Calculated properties

In2O3, K migration by the interstitial mechanism, bixbyite, charge +1; r²SCAN (remark: this method missed its lab check); energy barrier for migration in three dimensions: 1.91 eV
rock-salt barium sulfide [Fm3̄m, No. 225], P incorporated on the S sublattice; DD-RSH-CAM (remark: further charges may be stable); (3+/0) CTL above the VBM: 1.42 eV; (3+/0) CTL below the CBM: 2.47 eV; (0/1−) CTL above the VBM: 2.22 eV; (0/1−) CTL below the CBM: 1.66 eV
rhombohedral lanthanum aluminate, B diffusing interstitially, 3+ charge state; CCSD(T) embedded in RPA+ (remark: this method missed its lab check); diffusion barrier in the (0 0 1) plane: 1.69 eV
GaAlN2 [Pmc21], (100) surface, ending in GaN over AlN, from the bulk band edges; HSE06; E_vac − E_CBM: 2.4 eV
Zr2NbZn [P4/mmm], (101) surface, ending in half a plane of Nb over Zr; r²SCAN; outward relaxation of surface Nb atoms relative to the slab center: -0.33 Å
(101̄0) strontium hexagallate magnetoplumbite surface, Sr (out of SrGa₆O₂) termination above O, a half-occupied layer of O, Ga₆O₂ (out of SrGa₆O₂) and 2 O, from the bulk band edges; r²SCAN; E_vac − E_CBM: 3.9 eV
molybdenite (molybdenum disulfide) [P6₃/mmc, No. 194], O–vacancy defect pair (O_{S}–V_{Mo}); HSE06; binding energy Eb for O_{S}⁰ + V_{Mo}⁰ → (O_{S}-V_{Mo})⁰ (isolated defects minus complex): 0.49 eV; binding energy Eb for O_{S}⁰ + V_{Mo}¹⁻ → (O_{S}-V_{Mo})¹⁻ (isolated defects minus complex): 0.49 eV; binding energy Eb for O_{S}⁰ + V_{Mo}²⁻ → (O_{S}-V_{Mo})²⁻ (isolated defects minus complex): 0.54 eV
Mg4TeSe2S [P-4m2], N on S's site; r²SCAN+rVV10 with HSE06 band edges (remark: further charges may be stable); emission FWHM at 300 K for electron capture in charge state 0: 0.47 eV
10H-silicon carbide [P3m1, No. 156], P incorporated on the Si sublattice, 1c site (2/3, 1/3, 0.7), most favorable growth conditions for the defect; r²SCAN with HSE06 band edges; midgap formation energy: 0.08 eV
Hf₃GeO₈ [I4̄2m, No. 121], H interstitial; DD-RSH-CAM (remark: further charges may be stable); (1+/1−) CTL above the VBM: 5.05 eV; (1+/1−) CTL below the CBM: 2.45 eV
ordered CdTe₀.₅Se₀.₅ [P4̄m2, No. 115], F incorporated on the Se sublattice, optimal growth conditions for forming the defect; r²SCAN+rVV10 with HSE06 band edges; midgap formation energy: 0.88 eV
YSi₃ [I4/mmm, No. 139], Si diffusion via vacancies, path: the easiest; r²SCAN on a learned potential's paths; migration energy: 0.87 eV
monoclinic HfO2 [P21/c], interstitial Ti; r²SCAN with HSE06 band edges; (1−/2−) CTL above the VBM: 5.32 eV; (1−/2−) CTL below the CBM: 0.37 eV
RbLiPbS₂ [C2/m, No. 12]; r²SCAN+rVV10; formation energy relative to the convex hull: 21 meV atom⁻¹; cohesion energy: 3.45 eV per atom; D_calc: 4.29 g/cm³; SOC-corrected formation energy: -1.071 eV per atom
α-quartz germanium dioxide, Al diffusing interstitially, 3+ charge state; RPA+ on HSE06's orbitals (remark: this method missed its lab check); diffusion barrier along [0 0 1]: 0.40 eV
TlSbP2S6 [P21], Se on S's site, site 2a at 0.17 0.41 0.52, in the growth that favours it most; r²SCAN+rVV10 with HSE06 band edges (remark: further charges may be stable); formation energy at the VBM for charge state +1: -0.13 eV; formation energy at the VBM for charge state 0: -0.01 eV
tin niobate (SnNb₂O₆) [C2/c, No. 15], O interstitial, optimal growth conditions for forming the defect; r²SCAN with HSE06 band edges (remark: further charges may be stable); midgap formation energy: 1.88 eV
(110) ordered AgAlTe₁.₅Se₀.₅ surface [C2, No. 5], Ag termination above Te, from the bulk band edges; r²SCAN+rVV10; E_vac − E_CBM: 3.8 eV
(010) Y₂ScN₃ surface [Immm, No. 71], Y₂ScN₃ termination above Y₂ScN₃, from the bulk band edges; HSE06; ionization potential: 3.8 eV
perovskite SrIrO3 [Pnma], dilute Mn solute; r²SCAN (remark: it replaces Ir); dissolution energy at saturation: 0.09 eV; misfit volume ΔV: -3.2 Å³ per solute atom; impurity moment μ_imp: -3.2 Bohr magnetons
cotunnite-type SrH2 [Pnma], (101) surface, ending in SrH over H, from the bulk band edges; r²SCAN; ionization potential: 4.3 eV
CdTe₀.₆₂₉S₀.₃₇₁ [F4̄3m, No. 216], randomly substituted solid solution; r²SCAN+rVV10; mean first-shell distance R for Cd–Te pairs: 2.81 Å; mean first-shell distance R for Cd–S pairs: 2.56 Å
AlP₀.₉₆₉N₀.₀₃₁ [F4̄3m, No. 216], randomly substituted solid solution; r²SCAN; mean first-shell distance R for Al–P pairs: 2.37 Å; mean first-shell distance R for Al–N pairs: 2.00 Å
orthorhombic bismuth vanadate, F incorporated on the O sublattice, crystallographic site 8d, x/a = 0.15, y/b = 0.31, z/c = 0.04; HSE06; (1+/0) CTL above the VBM: 2.17 eV; (1+/0) CTL below the CBM: 1.56 eV
Na₆MgS₄ [P6₃mc, No. 186], Mg vacancy, optimal growth conditions for forming the defect; r²SCAN with HSE06 band edges (remark: further charges may be stable); midgap formation energy: 1.49 eV
Na2LiGaAs2 [Cmce], (110) surface, ending in Na over As and Li; r²SCAN; outward relaxation of surface Na atoms relative to the slab center: -0.12 Å
hafnium oxysulfide (HfOS) [P2₁3, No. 198], O vacancy; HSE06 (remark: further charges may be stable); (2+/1+) CTL above the VBM: 1.94 eV; (2+/1+) CTL below the CBM: 2.07 eV; (1+/0) CTL above the VBM: 2.42 eV; (1+/0) CTL below the CBM: 1.60 eV
Sc5In2Te2 [Cmce], (100) surface, ending in Te over 2 Sc; r²SCAN; on-site magnetic moment μ of the outermost Sc atoms: 0.34 Bohr magnetons
SrSnTeO6 [P312], Al on Sn's site; r²SCAN with HSE06 band edges (remark: further charges may be stable); zero-phonon line (ZPL) for electron capture at q = 0: 2.73 eV; relaxation energy E_rel (electron capture, initial charge 0): 1.71 eV; average phonon energy ⟨ħω⟩ for electron trapping at a defect of charge 0: 66 meV; lower-bound Huang-Rhys factor for capture of an electron by the defect with charge 0: 25.8; classical barrier for nonradiative electron capture in the 0 charge state: 0.15 eV; luminescence band maximum for radiative capture of an electron by the defect with charge 0: 1.03 eV
(001) tetragonal Heusler Rh₂FeSn surface, 2 Rh termination above FeSn and, on the other side, FeSn termination above 2 Rh; r²SCAN; γ_avg: 2.19 J m⁻²; average isotropic surface stress (positive = tensile): 1.6 N/m
CuAu-I-type MnIr, dilute Au impurity; r²SCAN (remark: it replaces Ir; with a chemical potential of -0.66 eV for the replaced atom); solution energy relative to the elemental solute: -0.01 eV
Ag₂Zn₀.₅Fe₀.₅SiS₄ [Pc, No. 7], randomly substituted solid solution; HSE06; computed VBM–CBM gap: 2.9 eV